Simulation summary

Calculations on Mo1 Os3 (Pmmn) with MACE-MPA-0 (machine-learned potential) yield a formation energy of -0.06 eV atom⁻¹. With TM, we obtain for Pd5PbSb (P4/mmm) a calculated band-gap energy of 0.00 eV.